At the ωB97M-V//ωB97X-D3(BJ) level, gaseous TaO(OH) (name: hydroxooxotantalum) (remark: spin-contaminated) shows a Ta 6s share of the orbital emptied by vertical ionization of 58 %, a Ta 5d share of the orbital emptied by vertical ionization of 33 %, a share of the orbital emptied by vertical ionization that lies outside the free atoms' occupied shells of 6 % and a root-mean-square radius of the orbital emptied by vertical ionization of 1.7 Å.

At the ωB97M-V//ωB97X-D3(BJ) level, gaseous Ta(NtBu)(NEt2) (name: (tert-butylimido)(diethylamido)tantalum) shows a Ta 6s share of the orbital emptied by vertical ionization of 57 %, a Ta 5d share of the orbital emptied by vertical ionization of 33 %, a share of the orbital emptied by vertical ionization that lies outside the free atoms' occupied shells of 6 % and a root-mean-square radius of the orbital emptied by vertical ionization of 1.8 Å.

At the ωB97M-V//ωB97X-D3(BJ) level, gaseous Ta(OMe) (name: methoxotantalum) shows a Ta 6s share of the orbital emptied by vertical ionization of 88 %, a share of the orbital emptied by vertical ionization that lies outside the free atoms' occupied shells of 7 % and a root-mean-square radius of the orbital emptied by vertical ionization of 1.9 Å.

At the ωB97M-V//ωB97X-D3(BJ) level, gaseous TaCl(OEt) (name: chloro(ethoxo)tantalum) (remark: a ground state's spin is unsure; spin-contaminated) shows a Ta 6s share of the orbital emptied by vertical ionization of 58 %, a Ta 5d share of the orbital emptied by vertical ionization of 40 % and a root-mean-square radius of the orbital emptied by vertical ionization of 1.7 Å.